Calculations on a •N≡Si2Ga dangling bond with an added F, near the interface of Si₃N₄ on polar-face GaN (amorphous Si₃N₄ on GaN(0001) (Ga face), interface no. 1, 1.1 Å from the interface into the Si₃N₄) with HSE (remark: one site in one model; the passivant doesn't stay bonded at the defect; the defect moves or rebonds away from this site) yield a total spin magnetisation in charge state -1 of 1 μB, a shortest bond distance from the F atom, to a neighbouring Ga, charge state -1 of 1.889 Å, an intrinsic atomic orbital (IAO) partial charge of F in charge state -1 of -0.52 e and a peak single-atom spin from Hirshfeld population analysis, on N, in the -1 charge state of 0.72 μB. With G0W0@ωB97X-D3(BJ)//ωB97X-D3(BJ), we obtain for gaseous NbO(OMe) (name: methoxooxoniobium) (remark: not checked against measurements) an IE of occupied level 13, numbered from the top with degenerate levels merged of 30.4 eV. Calculations on a free-standing (0001) slab, 0.7 nm thick, of titanium (P6₃/mmc, #194) (3-layer slab) with RPBE on rescaled r2SCAN geometries (remark: functionals differ widely on its moments) yield a g(E_F), electronic density of states per atom at the Fermi level of 1.63 states/(eV atom). With PBEsol on HSE06 geometries, we obtain for the Al_Hf–Ta_Hf complex in ferroelectric orthorhombic hafnium(IV) oxide (charge +1, spin 1/2, about C1 symmetry, nucleus: Hf with 7 O at 2.04 to 2.26 Å, 3.68 Å from the atom with the most spin) (remark: the electron may be partly the host's own; the isotropic part lacks core polarization) a Hf-177 isotropic HFCC of -7.65 MHz and an axial part (A∥ − A_iso)/2 of the ¹⁷⁷Hf hyperfine tensor of 0.16 MHz. With r2SCAN+rVV10, we obtain for the ligand transfer F* + Zn(CH3)2 → CH3* + ZnF(CH3), which hands CH3 to a top In atom (originally bonded to 6 F) on InF3(01-12) (1.17 nm² cell) (remark: not checked against measurements) a ΔE_ads before reaction (negative if bound) of -0.48 eV, an energy of reaction from the isolated reactants to the adsorbed products, without desorption of -1.39 eV and a ΔE (separated reactants → separated products, most stable surface structure found) of 0.51 eV. Calculations on the etch step (*O)SiCl3 + Cl2(g) → *OCl + SiCl4(g) (Cl2 breaking the last Si-O back bond; once the site has reacted with 2 HCl) on OH-terminated SiO₂(101) (α-cristobalite, single silanols, 4.9 OH nm⁻²) (1.63 nm² surface cell) with transition-state theory on HSE06-D3(BJ)//r2SCAN+rVV10 with a ωB97M-V cluster correction (remark: r2SCAN+rVV10 missed its lab check on barriers; a lower path may exist) yield a base-10 logarithm of the reaction rate in s⁻¹ per unoccupied site, starting from the gaseous reactant at 1 Torr and 25 °C of -51.4, a base-10 logarithm of the reaction rate in s⁻¹ per unoccupied site, starting from the gaseous reactant at 1 Torr and 250 °C of -28.5, a base-10 logarithm of the reaction rate in s⁻¹ per unoccupied site, starting from the gaseous reactant at 1 Torr and 600 °C of -16.2, a log₁₀[k(25 °C)/s⁻¹] for reaction from the adsorbed complex of -46.0, a log₁₀[k(250 °C)/s⁻¹] for reaction from the adsorbed complex of -21.5 and a log₁₀[k(600 °C)/s⁻¹] for reaction from the adsorbed complex of -8.4. Calculations on the point defect Nb_Sc in AlSc (Pm3̄m, #221) with RPBE on r2SCAN geometries (remark: not checked against measurements) yield a heat of solution of niobium (references: bulk Nb and bulk Sc) of 1.03 eV. With r2SCAN ΔSCF on r2SCAN+rVV10 geometries, we obtain for a Si atom (in Cl4Si2; bonded to Cl and Si, and to N of the surface) of the adsorbed product of the step N-Si(SiCl3)Cl2* + H → N-Si(SiCl3)Cl* + HCl (earlier: Si2Cl6 binds at N-H and loses Cl as HCl; SiCl3 = trichlorosilyl) on NH₂/NH-terminated β-Si₃N₄(0001) with 6.0 NH₂ nm⁻² and 6.0 NH nm⁻² (areal coverage of 0.67 per square nanometer) (remark: its lab check passed, but had no case like this; the product may have lower forms) an initial-state component of the Si 2p3/2 binding energy shift with respect to the substrate line of 1.15 eV. With HSE06 ΔSCF on r2SCAN geometries, we obtain for the V_N–Hᵢ complex in hexagonal boron nitride (at the measured lattice, charge 0, atom: B with 2 N at 1.44 to 1.51 Å, 1.3 Å from the defect) (remark: such values missed their lab check, which had only other elements) an E_B(B 1s) − E_B(B 1s, perfect crystal) of -0.02 eV. Calculations on an Al atom (in C4H10AlO; bonded to O and C, and to 2 N of the surface) of the adsorbed product of the step N-H* + AlMe2(OiPr) → N-AlMe(OiPr)* + CH4 on (111) surface of TiN with a full NH overlayer where the next nitrogen layer would lie (areal coverage of 1.08 per square nanometer) with r2SCAN on r2SCAN+rVV10 geometries (remark: an idealized termination; the product may have lower forms; the hole is probably overscreened in this small cell) yield a Bader charge on Al in the core-hole state, including the charge of the hole of 2.61 e and an increase in the adsorbate's Bader electron population with the core hole (an overestimate of the charge transfer) of 0.53. Calculations on an Al vacancy in the interfacial region of pseudomorphic Al₀.₅Ga₀.₅N on GaN(0001) (3.5 Å into the Al0.5Ga0.5N from interface 2, the N face, (000-1), of GaN against Al0.5Ga0.5N, at a site bonded to 4 N, Fermi level at the VBM of GaN, against fcc Al) with r²SCAN (remark: one site in one model; the defect moves or rebonds away from this site; not converged with the cell's size; not checked against measurements) yield an E_f (q = +4) of 10.12 eV and an E_f (q = +3) of 9.51 eV. Calculations on Ge–Si bond oxidation in GeH(OH)₂-SiH₃ (SiGe cluster model) by aqueous H₂SO₅ (3 more explicit waters, c(etchant) = 1 mol/L, etchant preassembled, oxidation in multiple steps) with ωB97M-V/C-PCM//B3LYP-D4 (remark: this method missed its lab check; ωB97M-V's barriers for Ge and SiGe are far above those from measured etch rates) yield a Δ‡G at 25 °C (greatest increase from the reactants or any preceding local minimum) of 79.0 kJ/mol and a log10 of the pseudo-first-order Eyring rate constant per bond in s⁻¹ at 25 °C and 1 mol/L preassociated etchant of -1.0.